Computed values

Calculations on SrMnSi (P4/nmm, #129) with r2SCAN yield a mean density of states in a window of roughly ±0.2 eV centred on E_F of 0.517 states/eV per atom, a spin polarisation in the vicinity of the Fermi level of -28.70 % and a maximum atom-resolved spin moment of 2.474 Bohr magnetons.
With LDA, we obtain for VRe (R-3m, #166) a mean density of states in a window of roughly ±0.2 eV centred on E_F of 0.903 states/eV per atom and an average band velocity magnitude at E_F of 5.105 10⁵ m/s.
With LDA, we obtain for PtPd2Au (P4/mmm, #123) a mean density of states in a window of roughly ±0.2 eV centred on E_F of 1.437 states/eV per atom, an average band velocity magnitude at E_F of 2.869 10⁵ m/s, a modulus of rigidity (Hill average) of 58.40 GPa, a VRH Young's modulus of 161.9 GPa, a single-crystal elastic constant C11 of 340.9 GPa and a single-crystal elastic constant C12 of 163.1 GPa.
With OFR2, we obtain for Ir3Si4 (R-3m, #166) a mean density of states in a window of roughly ±0.2 eV centred on E_F of 0.283 states/eV per atom.
With PBEsol, we obtain for Co2PtNiSi4 (Amm2, #38) a mean density of states in a window of roughly ±0.2 eV centred on E_F of 0.422 states/eV per atom, a spin polarisation in the vicinity of the Fermi level of -37.06 % and a maximum atom-resolved spin moment of 0.313 Bohr magnetons.
Calculations on BaCrS2 (P4/nmm, #129) (ε_biax = -1.5% in the (001) plane) with r2SCAN yield a mean density of states in a window of roughly ±0.2 eV centred on E_F of 0.104 states/eV per atom, a spin polarisation in the vicinity of the Fermi level of 100 % and a maximum atom-resolved spin moment of 3.292 Bohr magnetons.
Calculations on CaGe2 (P42/mnm) with WC yield a mean density of states in a window of roughly ±0.2 eV centred on E_F of 0.321 states/eV per atom.
With HISS, we obtain for Au2CuIn (Pmmn, #59) a mean density of states in a window of roughly ±0.2 eV centred on E_F of 0.259 states/eV per atom.